When a substitutional Pd dopant in diamond cubic silicon (charge -1, spin 1/2, about C1 symmetry, nucleus: Si with 4 Si at 2.34 to 2.36 Å, 3.88 Å from the atom with the most spin) is calculated with PBEsol on HSE06 geometries (remark: not the lowest state that a search found; the ground state is unsure; rough, as it's sensitive to the k-mesh; the isotropic part lacks core polarization), the isotropic ²⁹Si hyperfine coupling a is -17.8 MHz and the axial ²⁹Si hyperfine coupling b (A∥ = a + 2b) is -2.37 MHz.